Simulation summary

At the r²SCAN on r²SCAN+rVV10 geometries level, a Hf atom (in Cl3Hf; bonded to 3 Cl, and to Si of the surface) of the adsorbed product of the step Si-H* + HfCl4 → Si-HfCl3* + HCl on H/4H-SiC(0001) (1 ML, atop Si) (coverage 1.02 per nm²) (remark: the product may have lower forms) shows an initial-state Bader charge of Hf (no core hole) of 2.15 e, a QTAIM charge of Hf in the presence of the core hole, including the hole's charge of 1.94 e and a Bader electrons gained by the adsorbate upon core-hole creation (overestimates the charge transfer) of 0.60. At the r²SCAN on r²SCAN+rVV10 geometries level, a Hf atom (in C6H15HfO3; bonded to 3 O, and to 2 O of the surface) of the adsorbed product of the step O-Hf(OiPr)3* + H2O → O-Hf(OH)(OiPr)2* + iPrOH (earlier: Hf(OiPr)4 monomer binds at O-H and loses OiPr as iPrOH) on α-cristobalite SiO2(101) with 4.9 single silanols per nm² (coverage 0.61 per nm²) (remark: the product may have lower forms) shows an initial-state Bader charge of Hf (no core hole) of 2.59 e, a QTAIM charge of Hf in the presence of the core hole, including the hole's charge of 2.74 e and a Bader electrons gained by the adsorbate upon core-hole creation (overestimates the charge transfer) of 0.28. At the r²SCAN on r²SCAN+rVV10 geometries level, a Hf atom (in C6H16HfN2; bonded to 2 N, and to 3 O of the surface) of the adsorbed product of the step O-H* + O-Hf(NEtMe)3* → (O)2Hf(NEtMe)2* + HNEtMe (earlier: Hf(NEtMe)4 binds at O-H and loses NEtMe as HNEtMe) on hydroxylated hexagonal La2O3(0001) with a surface OH concentration of 10.0 × 10¹⁴ cm⁻² (coverage 0.83 per nm²) (remark: one of several forms of this termination; the surface is metastable, as it has a lower form; the product may have lower forms) shows an initial-state Bader charge of Hf (no core hole) of 2.44 e. At the r²SCAN on r²SCAN+rVV10 geometries level, a surface Hf atom (bonded to 6 O, and to O of the adsorbate; 3.0 Å below the adsorbate-free surface's top heavy atom) beside intact adsorbed H2O on amorphous HfO2 with 6.7 OH groups/nm² (coverage 0.84 per nm²) (remark: one small patch, and a learned potential made the glass) shows an initial-state Bader charge of Hf (no core hole) of 2.66 e and a QTAIM charge of Hf in the presence of the core hole, including the hole's charge of 2.81 e. According to r²SCAN on r²SCAN+rVV10 geometries, a Hf atom (bonded to 4 Cl, and to N of the surface) of intact adsorbed HfCl4 on β-Si3N4(0001) slab terminated by 6.0 NH2 and 6.0 NH per square nanometer of surface (coverage 0.67 per nm²) has an initial-state Bader charge of Hf (no core hole) of 2.39 e. According to r²SCAN on r²SCAN+rVV10 geometries, a Hf atom (bonded to 4 N, and to 2 O of the surface) of intact adsorbed Hf(NMe2)4 on clean a-InGaZnO4 slab (coverage 0.86 per nm²) (remark: one small patch, and a learned potential made the glass; partly dissociated, with a bond stretched by over 18%) has an initial-state Bader charge of Hf (no core hole) of 2.53 e, a QTAIM charge of Hf in the presence of the core hole, including the hole's charge of 2.56 e and a Bader electrons gained by the adsorbate upon core-hole creation (overestimates the charge transfer) of 0.37. At the r²SCAN on r²SCAN+rVV10 geometries level, a Hf atom (bonded to 4 Cl, and to P of the surface) of intact adsorbed HfCl4 on bare InP(110) surface (coverage 0.68 per nm²) shows an initial-state Bader charge of Hf (no core hole) of 2.25 e. At the DFT (r2SCAN) level, a F–F defect pair (F_{O}–F_{O}) in hafnium zirconium oxide (HfZrO4) in #7 (polar orthorhombic phase, Hf and Zr in alternate (001) planes, charge -2, on the O site with 2 Zr at 2.04 to 2.16 Å and 1 Hf at 2.13 Å and the O site with 2 Zr at 2.03 to 2.16 Å and 1 Hf at 2.13 Å) shows a Bader charge of one Hf atom 2.9 Å from the defect center of 2.65 e, an O Bader charge averaged over 2 atoms located 3.2 Å from the center of the defect of -1.32 e, a Bader charge of one O atom 3.3 Å from the defect center of -1.32 e, a Bader charge of one Zr atom 3.5 Å from the defect center of 2.65 e, a Bader charge of one O atom 3.6 Å from the defect center of -1.32 e and an O Bader charge averaged over 2 atoms located 3.8 Å from the center of the defect of -1.33 e.